DFT results

- MoO3 [No. 7]: r2SCAN+rVV10 and r2SCAN conduction-band Fröhlich electron–phonon coupling constant 2.58, Eb (electron polaron) 182 meV, effective mass of the electron polaron 2.5 m_e, hole–LO-phonon Fröhlich coupling αh 4.30, polaronic binding energy of a hole 309 meV, averaged LO-phonon energy ELO 71 meV
- Ag5VO4F2 [No. 38]: HSE06 hybrid DFT electronic contribution to the dielectric constant 4.39, RI 2.10, optical birefringence 0.090, sub-bandgap reflectance 0.125, electronic contribution to the polarizability 21.8 Å³ per formula unit